First-principles data

Calculations on In substituting for Sc (site 1 of 2) in YSc4AlN6 in Pmmm (1 in 8) with r2SCAN yield a substitutional energy of 4.49 eV.
With BEEF-vdW, we obtain for Zn$_{\mathrm{In}}$ in LaCuIn in P31m (on 1 of 9 sublattice sites) a substitutional energy of 0.37 eV.
With optPBE-vdW, we obtain for Cl$_{\mathrm{Te}}$ (site 1 of 3) in MgCd$_5$Te$_6$ in P$\bar{4}$m2 (on 1 of 12 sublattice sites) (remark: doubtful: it includes the strain energy of another functional's geometry) a substitutional energy of 0.05 eV.
Calculations on B$_{\mathrm{C}}$ (site 5 of 6) in Ta$_2$TiSi$_3$C$_6$ in P3m1 (on 1 of 18 sublattice sites) with r²SCAN+D3(BJ)-ATM yield a substitutional energy of 1.44 eV.
Calculations on Ni$_{\mathrm{Rh}}$ in IrRh$_2$Co$_4$ in C2/m (on 1 of 10 sublattice sites) with HSE06 (remark: doubtful: it includes the strain energy of another functional's geometry) yield a substitutional energy of -0.04 eV.
With r²SCAN+SOC, we obtain for Cu$_{\mathrm{Si}}$ in B20 NiSi in P2$_1$3 (on 1 of 16 sublattice sites) a substitutional energy of -1.21 eV.
Calculations on Zn$_{\mathrm{Cu}}$ in NbPtCu$_4$ in F$\bar{4}$3m (on 1 of 16 sublattice sites) with mBEEF (remark: doubtful: it includes the strain energy of another functional's geometry) yield a substitutional energy of -0.19 eV.
With PBEsol, we obtain for In$_{\mathrm{Ag}}$ in SrMg$_9$Ag$_2$ in P6/mmm (on 1 of 12 sublattice sites) (remark: doubtful) a substitutional energy of 0.02 eV.
With r²SCAN+rVV10, we obtain for Ta$_{\mathrm{Zr}}$ in ZrHg in P4/mmm (on 1 of 16 sublattice sites) a substitutional energy of 1.22 eV.
Calculations on Pd$_{\mathrm{Ge}}$ in hexagonal GeSb$_4$Te$_7$ (on 1 of 4 sublattice sites) with rVV10 yield a substitutional energy of 0.31 eV.
Calculations on In substituting for Cu in La2Cu2O5 in Pbam (1 in 8) with PBEsol yield a substitutional energy of -0.59 eV.
Calculations on O$_{\mathrm{As}}$ in InGa$_4$P$_3$As$_2$ in I$\bar{4}$m2 (on 1 of 6 sublattice sites) with r²SCAN+rVV10 yield a substitutional energy of -1.24 eV.